DFT results

MgCrP2O7 in C2, neutral O vacancy (site 3 of 4), 33-atom cell, from the pure elements / PBEsol / formation enthalpy: 4.24 eV
NaYP2S6 in P-1, neutral S vacancy (site 2 of 6), 40-atom cell, from the pure elements / LDA (remark: doubtful: it includes the strain energy of another functional's geometry) / formation enthalpy: 1.47 eV